First-principles data

Crystal, Space group, Method, Single-crystal elastic constant C13 [GPa], Single-crystal elastic constant C33 [GPa], Single-crystal elastic constant C44 [GPa], Hill-averaged Poisson ratio, "Speed of sound (longitudinal, polycrystalline) [km s⁻¹]", Shear sound speed (polycrystalline) [km s⁻¹]
KIrS2, P-3m1, PBEsol, 39.03, 111.5, 31.02, 0.273, 4.646, 2.598